DFT results

Crystal	Space group	Functional	Longest distance from Ir to its first shell of neighbours [Å]
iridium diboride	No. 59	DFT-r2SCAN	2.257